First-principles data

Formula	Functional	Shortest distance across [Å]	Interface dipole [eV]
tetragonal TiSb2(110) deposited on chalcopyrite CuAlTe2(001)	r²SCAN+rVV10	2.60	-0.24
L12 Ni3Si(100) deposited on defect chalcopyrite ZnAl2Se4(001)	r²SCAN+rVV10	2.28	0.25